Computed values

NiCoB2 (C2/m) was studied in DFT-PBE, where its theoretical band gap Eg equals 0.0 eV.